First-principles data

monoclinic Tl2Sb2OF10 [P2/c, monoclinic]; r2SCAN; Vzz(O): 13.0 ×10²¹ V/m²; EFG asymmetry parameter η at the O site: 0.53; absolute value of eQV_zz/h at the oxygen nucleus: 8.04 MHz; frequency of the uppermost O NQR line: 2.30 MHz
rhombohedral Ba2Pd6BAs [R-3m, rhombohedral]; r2SCAN; Vzz(Ba): -2.65 ×10²¹ V/m²; EFG asymmetry parameter η at the Ba site: 0.00; absolute value of eQV_zz/h at the barium nucleus: 15.1 MHz; frequency of the uppermost Ba NQR line: 7.57 MHz; Vzz(B): 0.36 ×10²¹ V/m²; EFG asymmetry parameter η at the B site: 0.00
tetragonal MnPd3Zn2 [P4/mmm, tetragonal]; r2SCAN; Vzz(Mn): -1.81 ×10²¹ V/m²; EFG asymmetry parameter η at the Mn site: 0.00; absolute value of eQV_zz/h at the manganese nucleus: 14.4 MHz; frequency of the uppermost Mn NQR line: 4.33 MHz; Vzz(Zn): -1.70 ×10²¹ V/m²; EFG asymmetry parameter η at the Zn site: 0.00
Y4SnSb2Se [P2/m]; r2SCAN+rVV10; Vzz(Sn): -2.22 ×10²¹ V/m²; EFG asymmetry parameter η at the Sn site: 0.83; Vzz(Se): 2.34 ×10²¹ V/m²; EFG asymmetry parameter η at the Se site: 0.96
orthorhombic C10H8N6Se2Zn [Cmce, orthorhombic]; r2SCAN+rVV10; Vzz(Zn): -5.68 ×10²¹ V/m²; EFG asymmetry parameter η at the Zn site: 0.08; absolute value of eQV_zz/h at the zinc nucleus: 16.8 MHz; frequency of the uppermost Zn NQR line: 5.02 MHz; Vzz(Se): 53.5 ×10²¹ V/m²; EFG asymmetry parameter η at the Se site: 0.02
trigonal Li2Sr3Zn2P4 [P-3m1, trigonal]; r2SCAN; Vzz(Li): 0.41 ×10²¹ V/m²; EFG asymmetry parameter η at the Li site: 0.00; absolute value of eQV_zz/h at the lithium nucleus: 0.396 MHz; frequency of the uppermost Li NQR line: 0.198 MHz; Vzz(Zn): -0.83 ×10²¹ V/m²; EFG asymmetry parameter η at the Zn site: 0.00
rhombohedral Na4U3MoN8 [R-3m, rhombohedral]; r2SCAN; Vzz(Mo): -1.12 ×10²¹ V/m²; EFG asymmetry parameter η at the Mo site: 0.83; absolute value of eQV_zz/h at the molybdenum nucleus: 0.594 MHz; frequency of the uppermost Mo NQR line: 0.162 MHz
CaMnB4 [Pbam]; r2SCAN; Vzz(Ca): -0.78 ×10²¹ V/m²; EFG asymmetry parameter η at the Ca site: 0.99; absolute value of eQV_zz/h at the calcium nucleus: 0.773 MHz; frequency of the uppermost Ca NQR line: 0.148 MHz; Vzz(Mn): 3.89 ×10²¹ V/m²; EFG asymmetry parameter η at the Mn site: 0.21